DFT results

Pd2Al3 (P-3m1), oxygen-vacancy pair (O(i)–V(Al)), vacancy on the 2d Al site | r²SCAN + defect scattering theory (remark: not checked against measurements; only metastable, as the same atoms are lower as a pair) | orientationally averaged specific residual resistivity (dilute limit): 27.1 μΩ cm per at.% | residual resistivity increase per at.% of defects along [100], dilute limit: 22.6 μΩ cm per at.% | residual resistivity increase per at.% of defects along [001], dilute limit: 36.1 μΩ cm per at.%
NiSi (Pnma), oxygen interstitial (O(i)), having pushed one Ni off its site | LAK + defect scattering theory (remark: not checked against measurements; less reliable, as a host atom has left its site; another form may be the real one; another form has nearly the same energy) | orientationally averaged specific residual resistivity (dilute limit): 26.1 μΩ cm per at.%
CoSi2 (Fm-3m), single additional Ni atom, having taken the site of one Co, which it pushed off | r²SCAN + defect scattering theory (remark: not checked against measurements; less reliable, as a host atom has left its site) | specific residual resistivity (dilute limit): 6.99 μΩ cm per at.%
PtSi (Pnma), N at a vacancy of Pt near Pt on Si's site | r²SCAN + defect scattering theory (remark: not checked against measurements; the crystal distorts easily, so it may depend on the cell; may depend on the cell's size) | orientationally averaged specific residual resistivity (dilute limit): 59.2 μΩ cm per at.%
TiSi2 (Fddd), hydrogen-vacancy pair (H(i)–V(Ti)), with a the shortest axis and c the longest | r²SCAN + defect scattering theory (remark: not checked against measurements) | orientationally averaged specific residual resistivity (dilute limit): 30.1 μΩ cm per at.% | residual resistivity increase per at.% of defects along [100], dilute limit: 30.5 μΩ cm per at.% | specific residual resistivity along the b axis (dilute limit): 26.7 μΩ cm per at.% | residual resistivity increase per at.% of defects along [001], dilute limit: 33.2 μΩ cm per at.%
Al5W (P6322), nitrogen-vacancy pair (N(i)–V(W)) | RPBE + defect scattering theory (remark: not checked against measurements; only the initial slope, as a whole at.% may add far less) | orientationally averaged specific residual resistivity (dilute limit): 114 μΩ cm per at.%
Al8Mo3 (C2/m), off-center Cl on Al's site, the 4i Al site whose nearest neighbor is Al at 2.65 Å, cell with β = 101° | LAK + defect scattering theory (remark: not checked against measurements; only the initial slope, as a whole at.% may add far less; may not be converged with the cell's size) | orientationally averaged specific residual resistivity (dilute limit): 18300 μΩ cm per at.%
Ni2Al3 (P-3m1), C at a vacancy of Ni near Ni on Al's site, replacing one 2d Al atom | RPBE + defect scattering theory (remark: not checked against measurements; another form has nearly the same energy) | orientationally averaged specific residual resistivity (dilute limit): 27.8 μΩ cm per at.%